Simulation summary

r2SCAN meta-GGA run on CaCrAs in Pnma finished: volume = 21 Å³/atom
r2SCAN meta-GGA run on hexagonal Ni9Fe3Li2P7 in No. 174 finished: volume = 12 Å³/atom